DFT results

At the r2SCAN-D4//PBE0-D3(BJ) level, the gas-phase reaction Ti(NHEt)(NMe2)3 → Ti(NH2)(NMe2)3 + C2H4 (remark: not checked against measurements) shows a ΔH(298 K) of reaction of 75.2 kJ mol⁻¹. At the PBEsol on r2SCAN geometries level, substitutional Ru on the W site in amorphous W39Si23N38 (site average) (remark: not checked against measurements; a learned potential made the glass; some hops differ from the host atom's; sites were chosen for an easy hop of the host's atom) shows a vacancy binding energy, E_b, with a neighbouring W vacancy (positive if attractive) of -0.08 eV and a vacancy-assisted diffusion activation energy measured from the W self-diffusion value (difference of migration barriers, less the binding to the vacancy) of -0.17 eV.